DFT results

With r²SCAN+rVV10 with PBEsol's Born charges and ε∞, we obtain for rutile-phase TiO2 with 1 substitutional Sn on the Ti sublattice per 8-formula-unit supercell ((001) film at +2% biaxial strain, space group P1, the ideal rutile cell's axes a ≤ b, single domain at 0 K and fixed strain) (remark: this method missed its lab check; functionals disagree on whether it's polar; the cell is polar, so this may be a frozen ferroelectric's response; undoped rutile TiO2 comes out much too soft) a relative permittivity normal to the film between −1 and +1 MV/cm of 163, an induced polarization along the film normal at E = 1 MV/cm (stiffer bias polarity) of 13.43 μC/cm2 and an energy stored per unit volume at a through-thickness field of 1 MV/cm of the stiffer polarity of 6.36 J/cm³.

With GGA-PBEsol, we obtain for BaZrO3 (perovskite) (single-domain P-1 film, (110) orientation, biaxial strain of 0%, a ≤ b in pseudocubic notation, fixed cell at 0 K) (remark: not checked against measurements; its symmetry isn't settled) a relative permittivity normal to the film between −1 and +1 MV/cm of 54.9, an electric-field-induced polarisation normal to the film plane at 1 MV/cm of 4.77 μC/cm2 and a dielectric energy storage density under a field of 1 MV/cm perpendicular to the film of 2.40 J/cm³.